First-principles data

- SiO2(101) (α-cristobalite, 4.9 single silanols/nm²), reaction O-AlMe2* + iPrOH → O-AlMe(OiPr)* + CH4 (co-reactant's ligand exchange; following O-H* + AlMe3 → O-AlMe2* + CH4; the grafted Al is bonded to one O and one OH of the surface), computational cell spanning 1.63 nm^2: r2SCAN+rVV10 (remark: not checked against measurements) binding energy of the reactant to the surface (negative if bound) -1.14 eV, E(separated products) − E(separated reactants) -1.10 eV, overall reaction energy at the most favourable site found (isolated reactants → isolated products) -2.05 eV, reaction energy ΔE_r before product desorption, referenced to the separated reactants -1.42 eV, desorption energy of the gas-phase product 0.32 eV